When the (101) face of CdIn in P4/nmm is calculated with r2SCAN+rVV10 (remark: perhaps lowered by a distortion), the surface energy per unit area is 0.57 J m⁻².
We ran DFT-r2SCAN on Ra₂Pd₂Au in Cmcm and found that its ρ_calc is 9.40 g cm⁻³, its decomposition energy ΔE_d (compound minus competing phases) is 39 meV per atom, its cohesion energy is 3.46 eV/atom and its DOS at the Fermi level is 0.44 per eV per atom.
We ran DFT-r2SCAN on the (103) face of SrPd₂Al₂ in I4/mmm and found that its work function is 3.68 eV.
When the (116) face of BeSi₅C₄N₂ in P-4m2 is calculated with DFT-r2SCAN, the surface energy per unit area is 2.93 J m⁻².
We ran r2SCAN+rVV10 on NaBC in P6₃/mmc and found that its computed bandgap is 1.35 eV.
When Ti₄SiP₃ in P-6m2 is calculated with DFT-PBEsol, the average volume per atom is 15.3 Å^3/atom.
We ran DFT-r2SCAN on yttrium tungstate in P-1 (temperature: 300) and found that its highest directional κ_L at room temperature (r2SCAN) is 1.68 W/m-K, its mean κ_lat at room temperature with no phonon–isotope scattering (r2SCAN phonon BTE) is 1.47 W/m-K, its relative weight of four-phonon processes in the scattering of heat-conducting phonons at room temperature (r2SCAN Boltzmann transport) is 10.0 %, its phonon MFP at 50% of cumulative κ_L at room temperature from the Boltzmann transport equation with r2SCAN is 11.4 nm, its a-axis lattice thermal conductivity at room temperature (r2SCAN, phonon BTE) is 1.60 W/m-K and its lattice contribution to the thermal conductivity along b at room temperature (Boltzmann transport, r2SCAN meta-GGA) is 1.49 W/m-K.
When PO₂ in R3m is calculated with r2SCAN, static, by perturbation theory, the largest static nonlinear optical coefficient d for parallel polarisations is 1.02 pm/V and the static powder d_eff is 0.71 pm/V.
We ran Boltzmann equation in r2SCAN on Li₂V₃Se₄ in P-3m1 (temperature: 300) and found that its r2SCAN average phonon linewidth-to-frequency ratio at room temperature is 1.0 % and its coherence fraction κ_C/(κ_P + κ_C) at room temperature from r2SCAN BTE calculations is 1.90 %.
We ran DFT-PBEsol on In₄S₃ in Pnnm (temperature: 300) and found that its c-axis lattice thermal conductivity at room temperature (BTE, PBEsol) is 1.12 W/m-K.
We ran r2SCAN+U on Na₂VO₂F in C2/m and found that its ΔE_f is -2.54 eV/atom.
We ran DFT-r2SCAN on Cu₆ZnGe₂ in P-62m and found that its ΔE_f is 0.06 eV/atom.